{"compound": "(110) full-Heusler AlRu2Ti surface", "system": "t_film = 8.5 Å", "method": "r²SCAN", "remark": "doubtful: it includes the strain energy of another functional's geometry", "surface energy [J/m²]": 2.49}
{"compound": "(111) L12 PdFe3 surface", "space_group": "Pm-3m", "system": "t_film = 6.4 Å", "method": "SevenNet-l3i5 (machine-learned potential)", "surface energy [J/m²]": 1.69}
{"compound": "(010) monoclinic In2Cu surface", "space_group": "C2/m", "system": "t_film = 3.5 Å", "method": "PBE", "surface energy [J/m²]": 0.51}
{"compound": "(11-20) rhombohedral Al4P2AsSb surface", "space_group": "R3m", "system": "t_film = 10.1 Å", "method": "PET-MAD-S 1.6 (machine-learned potential)", "surface energy [J/m²]": 0.74}
{"compound": "(11-20) trigonal In2AuNi2 surface", "space_group": "P3m1", "system": "t_film = 6.4 Å", "method": "PBE", "remark": "doubtful: it includes the strain energy of another functional's geometry", "surface energy [J/m²]": 1.13}
{"compound": "(010) monoclinic BaNCSCl surface", "space_group": "P2_1/m", "system": "t_film = 6.9 Å", "method": "PET-OMat-S (machine-learned potential)", "surface energy [J/m²]": 0.27}
{"compound": "(311) cubic AuGe2 surface", "space_group": "Fm-3m", "system": "t_film = 3.7 Å", "method": "PBEsol", "surface energy [J/m²]": 0.84}
{"compound": "Ca2Sb", "space_group": "I4/mmm", "system": "(100) surface, 7.1 Å film", "method": "PET-OMat-S (machine-learned potential)", "surface energy [J/m²]": 0.55}
{"compound": "(010) orthorhombic BiF3 surface", "system": "t_film = 3.6 Å", "method": "PBEsol", "surface energy [J/m²]": 0.29}
{"compound": "(0001) hexagonal Zn3Mn surface", "space_group": "P6_3/mmc", "system": "t_film = 8.7 Å", "method": "PBE", "surface energy [J/m²]": 0.98}
{"compound": "(10-10) trigonal V2ZrN3 surface", "space_group": "P-3m1", "system": "t_film = 7.8 Å", "method": "PBEsol", "surface energy [J/m²]": 2.16}
{"compound": "(10-10) C14 Mg2Sr surface", "space_group": "P6_3/mmc", "system": "t_film = 16.7 Å", "method": "PET-MAD-S 1.6 (machine-learned potential)", "surface energy [J/m²]": 0.58}
{"compound": "(100) orthorhombic NiGe surface", "space_group": "Pnma", "system": "t_film = 8.0 Å", "method": "PET-OMat-S (machine-learned potential)", "surface energy [J/m²]": 1.63}
{"compound": "Ti2NCl", "space_group": "P-6m2", "system": "(11-20) surface, 7.5 Å film", "method": "LDA", "remark": "doubtful: it includes the strain energy of another functional's geometry", "surface energy [J/m²]": 1.50}
{"compound": "Ti5CN4", "space_group": "Immm", "system": "(010) surface, 8.5 Å film", "method": "PBE", "surface energy [J/m²]": 1.30}
{"compound": "(110) tetragonal Fe2MoTi surface", "space_group": "P4/mmm", "system": "t_film = 4.2 Å", "method": "LDA", "remark": "doubtful: it includes the strain energy of another functional's geometry", "surface energy [J/m²]": 2.75}
{"compound": "(11-20) trigonal ZnCdSe2 surface", "space_group": "P3m1", "system": "t_film = 8.4 Å", "method": "PBE", "surface energy [J/m²]": 0.20}
{"compound": "SnC", "space_group": "Fm-3m", "system": "(001) surface, 4.7 Å film", "method": "PET-OMat-S (machine-learned potential)", "surface energy [J/m²]": 0.64}
{"compound": "(100) tetragonal SnGeO4 surface", "space_group": "P-42_1m", "system": "t_film = 4.6 Å", "method": "optB88-vdW", "remark": "doubtful: it includes the strain energy of another functional's geometry", "surface energy [J/m²]": 1.04}
{"compound": "Fe3Co", "space_group": "Cmmm", "system": "(010) surface, 5.9 Å film", "method": "PBEsol", "surface energy [J/m²]": 2.74}
{"compound": "stishovite (SiO2)", "space_group": "P42/mnm", "system": "(100) surface, 8.5 Å film", "method": "PET-MAD-S 1.6 (machine-learned potential)", "surface energy [J/m²]": 1.28, "measured": "SiO2 (phase not stated): mean surface energy = 0.307 J/m² (silica)"}
{"compound": "CuSn4AuBi4", "space_group": "C2", "system": "(100) surface, 9.9 Å film", "method": "PBE", "surface energy [J/m²]": 0.32}
{"compound": "bcc Fe", "space_group": "Im-3m", "system": "(111) surface, 7.2 Å film", "method": "PET-OMat-S (machine-learned potential)", "surface energy [J/m²]": 2.77, "measured": "Fe (Im-3m): mean surface energy = 1.95 J/m² (in ultra high vacuum or helium)"}
{"compound": "(100) polar orthorhombic ZrO2 surface", "system": "t_film = 13.1 Å", "method": "optB88-vdW", "remark": "doubtful: it includes the strain energy of another functional's geometry", "surface energy [J/m²]": 1.64, "measured": "ZrO2 (amorphous): mean surface energy = 0.7 J/m² (surface enthalpy, derived from experimental data)"}
{"compound": "(11-20) trigonal Al2AsP surface", "space_group": "P3m1", "system": "t_film = 9.8 Å", "method": "rSCAN", "remark": "doubtful: it includes the strain energy of another functional's geometry", "surface energy [J/m²]": 0.83}
{"compound": "(010) orthorhombic Al4ZnAg2Pd surface", "space_group": "Amm2", "system": "t_film = 5.9 Å", "method": "PBE", "remark": "doubtful: it includes the strain energy of another functional's geometry", "surface energy [J/m²]": 0.77}
{"compound": "NiAgIn3", "space_group": "P3m1", "system": "(11-20) surface, 4.6 Å film", "method": "PBE", "surface energy [J/m²]": 0.59}
{"compound": "(10-10) hexagonal MnRbBr3 surface", "space_group": "P6_3/mmc", "system": "t_film = 13.2 Å", "method": "PBE", "surface energy [J/m²]": 0.07}
{"compound": "(100) tetragonal VTiO4 surface", "space_group": "P-42_1m", "system": "t_film = 9.1 Å", "method": "WC", "remark": "doubtful: it includes the strain energy of another functional's geometry", "surface energy [J/m²]": 0.82}
{"compound": "(100) orthorhombic MoVTi2N2 surface", "space_group": "Imm2", "system": "t_film = 6.0 Å", "method": "LDA", "remark": "doubtful: it includes the strain energy of another functional's geometry", "surface energy [J/m²]": 2.40}
{"compound": "ScInN2", "space_group": "R-3m", "system": "(10-10) surface, 3.8 Å film", "method": "PBE", "remark": "doubtful: it includes the strain energy of another functional's geometry", "surface energy [J/m²]": 1.63}
{"compound": "(10-10) trigonal Al3NbTi2 surface", "space_group": "P-3m1", "system": "t_film = 7.8 Å", "method": "MACE-MPA-0 (machine-learned potential)", "surface energy [J/m²]": 1.67}